Computed values

- substrate-free HfO₂ film with a thickness of 6 cation layers, cut parallel to the (001) plane of the polar Pca21 crystal, polar axis ∥ c, H₂O coverage of 3 per 26 Å² cell on each face, face signs from as-cut P: PBEsol on r²SCAN+rVV10 geometries (remark: not checked against measurements; the film left that phase as it relaxed, and what it became depends on the search; some molecules are loosely bound and turn easily; sensitive to the arrangement of H) vacuum level offset ΔE_vac (positive polar face minus negative polar face) 0.86 eV
- IM2 (aqueous Si–O cleavage by H₂F₃⁻, SiF₃-OSiH₃ cluster model of SiO₂), 3 further explicit waters, etchant at 1 mol/L, associative path; at this point: adduct: ωB97M-V/SMD//B3LYP-D4 WBI of the Si–O bond to the leaving group 0.39, IAO charge on the leaving O -0.84 e
- HI adsorbed on Ir(111) precovered with 1.9 (EtCp) per nm², 1.61 nm² cell: RPBE//rev-vdW-DF2 (remark: the same calculation in rev-vdW-DF2 missed its lab check on clean surfaces) adsorbate binding energy (negative = attractive) -0.08 eV
- InMe3 adsorbed on AlN(0001), with three F for every four top Al atoms, coverage 1.00 per nm², intact: HSE06-D3//r²SCAN+rVV10 (remark: not checked against measurements; partly dissociated, with a bond stretched by over 18%; the slab has an unscreened polarization field; at best metastable, as a reacted form is lower in r2SCAN+rVV10; a bond of the surface opens) electronic adsorption energy ΔE_ads, exothermic negative -2.71 eV
- thermal atomic layer deposition of rhodium on Rh(100) from (1,3-butadiene)(cyclopentadienyl)rhodium with O₃ as the first co-reactant and H₂ as the second, doses: 10 Pa for 2 s then 100 Pa for 10 s then 100 Pa for 10 s, with 5 s purges: a mean-field microkinetic model on RPBE//rev-vdW-DF2 (worse than guessing on published processes) (remark: this model missed its lab check; the precursor already loosens a ligand as it lands; the model has no sink for the precursor's carbon, so any that stays limits growth; saturation is unsure, as dense layers rebuild the surface; no growth of Rh; that may be false, as this functional puts deposition too far uphill) net growth per cycle (GPC) of Rh at 100 °C 0.041 atoms/nm²
- bare β-Ga2O3(010), surface O atom (bonded to 3 Ga; 0.1 Å above the adsorbate-free surface's top heavy atom) beside reacted TaCl5 (split into Cl4Ta (on Ga and O) and Cl (on Ga)), coverage 0.73 per nm²: r²SCAN+rVV10 (remark: the surface is metastable, as it has a lower form; other products may be lower) O-Ga bond length (min) 1.81 Å, maximum O–Ga bond length 2.05 Å
- α-cristobalite SiO₂(101) with 4.9 Q³ silanols/nm², C atom (in a molecule with no bond to the surface; bonded to O and 2 C; one of 4 alike) of intact adsorbed Ni(acac)2, areal coverage of 0.61 per square nanometer: r²SCAN ΔSCF on r²SCAN+rVV10 geometries (remark: its lab check passed, but had no case like this; less sure, as electrons probably drifted into a level that the hole pulls down) binding energy Eb of the carbon 1s level with respect to the vacuum level of the surface without adsorbates (calibrated to one measured line) 292.53 eV
- Pmc21 MgZnO₂ doped with 1.3×10^21 cm^-3 Nb on Mg sites (6.25% substitution), ordered alloy supercell, periodic charge-neutral doping, pristine r2SCAN lattice constants, SOC not included: DFT (r2SCAN) (remark: the same calculation in HSE06 missed its lab check) absorption-edge blueshift of the pristine host in the rigid-band approximation (RBA) at equivalent electron doping 1.109 eV, optical mass m_opt of the unperturbed host bands filled to the same electron concentration 0.506 m_0, unscreened plasma energy of the undoped host in the rigid-band approximation at the same electron concentration 1.90 eV
- 4H-silicon carbide, chlorine on the carbon site paired with gallium on the silicon site, 4H polytype, charge +1, spin 1/2, on the hexagonal site of C and the hexagonal site of Si, about Cs symmetry, nucleus: Si with 4 C at 1.89 to 1.91 Å and 1 Si at 2.63 Å, 2.63 Å from the atom with the most spin: hybrid DFT (HSE06) net unpaired spin inside the atomic Voronoi polyhedron 0.052 electrons, p contribution to the site's PAW-sphere spin magnetisation 0.001 electrons, d-orbital spin population in the atom's PAW sphere 0.015 electrons
- surface-hydroxylated bixbyite-structured In₂O₃(111) bearing 3.4 bridge-bonded OH per nm², surface O atom (bonded to H and 2 In; donating an H bond to O; 0.6 Å below the adsorbate-free surface's top heavy atom) beside reacted SiMe3Cl (split into C3H9Si (on O) and Cl (on In)), areal coverage of 0.56 per square nanometer: HSE06 ΔSCF on r²SCAN+rVV10 geometries (remark: its lab check passed, but had no case like this; other products may be lower) binding energy Eb of the oxygen 1s level with respect to the vacuum level of the surface without adsorbates (calibrated to one measured line) 534.88 eV, O 1s core-level shift with respect to the substrate line 1.05 eV
- Zr(CH3NCH2)(N(CH3)2)3 adsorbed on Al-terminated D023-ZrAl3(110): rev-vdW-DF2 (remark: this method missed its lab check) formation energy referenced to solid Zr and gas-phase CH₄, NH₃ and H₂ 3.32 eV
- Nb_i in amorphous Si₃N₄, charge: 0, configurational average over supercells: DFT (r2SCAN) (remark: a learned potential made the glass; an electronic state is unsure) Bader charge of Nb at the transition state of migration 1.51 e, total spin moment at the transition state (TS) of the hop 1 μ_B, nearest-neighbor distance of Nb at the transition state of migration 2.02 Å, distortion energy of the amorphous matrix at the saddle point for migration 7.55 eV
- HfF4(100), ligand transfer F* + BCl3 → Cl* + BFCl2, which hands Cl to a top Hf atom (originally bonded to 6 F; already with 2 Cl in place of as many F), 1.52 nm² cell: r²SCAN+rVV10 (remark: other bonds change too) bond length of the newly formed Cl–Hf bond in the product state 2.37 Å
- oxidative attack of H₂O₂ on the Si–Si bond of Si(SiH₃)₂(OH)–SiH₃ (a cluster representing silicon) in water, 1 M etchant, +4 explicit H2O, multi-step oxidation: B3LYP-D4/C-PCM (remark: this method missed its lab check) free energy rise between the two structures that determine the ωB97M-V barrier (25 °C) 91.0 kJ mol⁻¹
- non-crystalline Ga-Zn oxide of metal composition Ga:Zn = 2:1, O atom (bonded to 1 Ga and 3 Zn at 1.87 to 2.10 Å), defect-free quenched configuration #3: LAK on r²SCAN geometries (remark: such values missed their lab check; a learned potential made the glass) ¹⁷O QCC (C_Q) -3.54 MHz
- H/Si(110) (H-capped everywhere but the reacting site), band of the symmetric B-H stretch of BH2 bonded to two Ge (one mode per cell) at the reacting site after the step B2H6(g) → BH3* + BH3(g) (at two bonded surface atoms (bare Ge and bare Ge)), lateral cell size 1.3 nm²: r²SCAN+rVV10 (remark: the product may have lower forms) average length of the stretching bonds 1.193 Å, Cartesian spring constant between the bonded atoms along the internuclear axis 21.9 eV/Å²
- Sb/Pt(111) (single adatom): r²SCAN+rVV10 (remark: not checked against measurements; the program warned about an electronic state) atomic adsorption energy with respect to the isolated atom (negative means binding) -5.038 eV
- sublimation 1/3 Sn3(Me)6S3(s) → SnC2H6S(g), P43212 molecular crystal, primitive cell of 4 formula units: PBE0-D4//rev-vdW-DF2 (remark: the same calculation in rev-vdW-DF2 missed its lab check on differences between like compounds) solid-to-gas enthalpy change at 298 K 220.3 kJ mol⁻¹
- Ga_As defect near the Al₂O₃-on-In₀.₅Ga₀.₅As(110) interface, depth 9.1 Å into In₀.₅Ga₀.₅As from interface 2 (bottom In₀.₅Ga₀.₅As(110)/Al₂O₃ interface), bonded to 2 Ga and 2 In: TASK (remark: one site in one model; shallow levels aren't counted) most stable defect charge state with the Fermi energy at the valence-band maximum of In₀.₅Ga₀.₅As 0.00 e, stable charge state for the Fermi level at the In₀.₅Ga₀.₅As conduction band minimum -2 e
- an extra Co atom in amorphous Al3O3N, Fermi level at mid-gap: PBEsol on r²SCAN geometries (remark: not checked against measurements; a learned potential made the glass) charge state with the lowest formation energy 1 e
- reaction Ni(tmeda)Cl2(g) + 4/7 N2O(g) → Ni(s) + 6/7 tmeda(g) + 2/7 HCN(g) + 4/7 CO(g) + 4/7 N2(g) + 2 HCl(g), tmeda: tetramethylethylenediamine: rev-vdW-DF2 (remark: this method missed its lab check, putting depositions too far uphill) electronic reaction energy ΔEr 0.77 eV, ΔG_rxn (200 °C, each gas at 1 bar) -1.68 eV, ΔG_rxn (300 °C, each gas at 1 bar) -2.11 eV, ΔG_rxn (400 °C, each gas at 1 bar) -2.55 eV
- ligand redistribution TiF₄(g) + Ga(CH₃)₃(g) → Ti(CH₃)F₃(g) + Ga(CH₃)₂F(g): ωB97X-D3(BJ) Ti-C bond length in the first product (bond formed by the reaction) 2.03 Å, Mayer bond order between the newly bonded Ti and C atoms in the first product 1.15, Hirshfeld charge of Ti in the first product 0.74 e, r_Ga–F (new bond in product 2) 1.78 Å, second-product Mayer bond order for the newly created Ga–F bond 0.93, q(Ga) (Hirshfeld, second product) 0.59 e
- tausonite (strontium titanate), phosphorus on the oxygen site, using elemental reference phases for the atomic chemical potentials: rev-vdW-DF2 with HSE06 band edges (remark: an unsure finite-size correction; not checked against measurements) defect formation energy at mid-gap 2.06 eV, equilibrium charge state for a mid-gap Fermi level 7 e
- Mo(CO)₆(ads) → Mo(CO)₅(ads) + CO(ads) on Si-terminated MoSi₂(112) (tetragonal phase) precovered with 4.8×10¹⁴ I atoms/cm², simulation cell of 1.65 nm² in the surface plane: harmonic transition-state theory on r²SCAN+rVV10//rev-vdW-DF2 (remark: the same calculation in rev-vdW-DF2 missed its lab check on clean surfaces' barriers; may be too fast, as any rise to the separated fragments isn't counted) log₁₀ of the forward rate constant kf (s⁻¹) at 200 °C -1.9, log₁₀ of the forward rate constant kf (s⁻¹) at 300 °C 0.6, log₁₀ of the forward rate constant kf (s⁻¹) at 400 °C 2.3, decadic logarithm of the reactive sticking coefficient at 300 °C in the absence of blocking by the layer -11.5